DFT results

LaLuRu2O6 [R3] | PBEsol+DMFT | largest paramagnetic-state d-shell local moment at long times: 0.796 μ_B | maximum short-time (τ = 0) d-shell moment: 1.447 μ_B | quasiparticle mass enhancement factor m*/mb: 2.472
rocksaline MgMoN2, +4.5% shear deformation between [11-20] and [0001] | mTASK | 50th-percentile optical transition energy: 5.399 eV
ordered Ba0.25Sr0.5Ca0.25S [Cmmm], biaxially strained by -3% in the (001) plane | r2SCAN (remark: doubtful) | me*: 0.42 m₀
HfO3 [Cmcm], +1% equibiaxial strain in (010), other strain components zero | MS0 | absorption edge at α = 10 μm⁻¹: 6.384 eV | optical reflectance for 589 nm light: 11.40 % | n at 589 nm: 2.019 | extinction coefficient k at 589 nm: 0.000 | n at 193 nm: 2.664 | extinction coefficient k at 193 nm: 0.161
Pb2Cd3SeTe4 [I4mm], keeping the Pb2Zn3SeTe4 lattice | PBEsol | density of states within about 0.2 eV of the Fermi energy: 0.179 states/eV per atom
Ag8Co [I4/mmm] | SevenNet-l3i5 (machine-learned potential) (remark: not the ground state) | elastic stiffness constant C44: 44.44 GPa | isotropic Poisson ratio (VRH): 0.376 | polycrystalline P-wave velocity: 3.900 km/s | vt (polycrystal): 1.736 km/s | Debye temperature (elastic): 225.3 K
MgCoNi3O8 [R-3m], -3% biaxial strain in the (11-20) plane | HSE06 | density of states within about 0.4 eV of the Fermi energy: 0.385 states/eV per atom | strain energy: 14.49 meV per atom | mean in-plane normal stress in the tension-positive convention: -8.018 GPa
WOBrCl3 [P1] | HSE06 | computed min. direct gap: 2.329 eV
Ir2Co5 [R-3m] | PBEsol | average volume per atom: 12 Å³/atom
RhCu7 [Fm-3m] | PBEsol | average volume per atom: 12 Å³/atom
ordered Cd0.2Hg0.4Zn0.4S [R3m], under an applied pressure of 2 GPa | PBEsol | harmonic mean of the directional hole effective masses: 0.175 m₀
Ru4Pt3 [I4/mmm] | r2SCAN | density of states within about 0.2 eV of the Fermi energy: 0.819 states/eV per atom